Computed values

Y5W2O12 (C2/m) by r2SCAN+U (remark: the magnetic order is undecided) => highest magnetic moment on any atom 0.18 Bohr magnetons, magnetization 0.05 T, FM stabilisation energy against the most favourable competing order 0.0 meV per magnetic atom
ordered In0.125Ga0.875N (F-43m) by r2SCAN => density 6.25 g cm⁻³, decomposition energy ΔEd (compound minus competing phases) 43 meV per atom, cohesive energy (E_coh) 4.33 eV per atom
Na2Ga2S3 (C2/m) by HSE06 => calculated energy gap 2.93 eV
CdCN2(01-12) slab (R-3m) by DD-RSH-CAM, as a correction to r2SCAN+rVV10 => IP (DD-RSH-CAM) 6.27 eV, DD-RSH-CAM electron affinity 1.64 eV
IrSb2 (Pa-3) by r2SCAN => atomic volume 22.3 A^3/atom
Mo13O33(001) slab (C2) by r2SCAN => surface formation energy 0.75 J m-2
NiSe (P4_2/m) by r2SCAN+rVV10 => magnetic moment 0.00 μB/atom
TaNiB2 (Pnma) by r2SCAN+rVV10 => calculated energy gap 0.00 eV
Fe3Co4Ge2 (P-3m1), dilute limit of Cu doping by r2SCAN => Cu solution enthalpy 0.50 eV, dissolution energy of copper at saturation 0.50 eV, ΔV per Cu atom 1.9 Å^3, heat of solution at saturation minus that from the element 0.00 eV
KGdS2 (R-3m) by r2SCAN => highest magnetic moment on any atom 6.97 Bohr magnetons, magnetization 0.00 T, FM stabilisation energy against the most favourable competing order -2 meV per magnetic atom
double perovskite Ba2MnMoO6 (Fm-3m) by r2SCAN+U => rigidity modulus 68 GPa, Young's modulus (Y) 175 GPa
Cu9Au2Ge(113) slab (P4/mmm) by r2SCAN => vacuum work function 4.87 eV
Sc3InNb4(PO4)8(SO4)4 (P1) by r2SCANh => magnetic moment 0.00 μB/atom
Ba5YO6 (C2/m) by r2SCAN+rVV10 => rigidity modulus 43 GPa, Young's modulus (Y) 111 GPa
weberite Na2NiCrF7(110) slab by r2SCAN => surface formation energy 0.72 J m-2
B2 ScRh(110) slab (Pm-3m) by r2SCAN+rVV10 => vacuum work function 4.08 eV